First-principles data

Crystal; System; Theory; Remark; Thickness below which it is more stable than the wurtzite (P63mc) phase (at that phase's density) [nm]
a free film of rock salt (Fm-3m) AlN; bare, from bulk and surface energies alone; LDA on r2SCAN+rVV10 geometries; "the same calculation in r2SCAN+rVV10 missed its lab check; rough under about 2 nm"; 1.0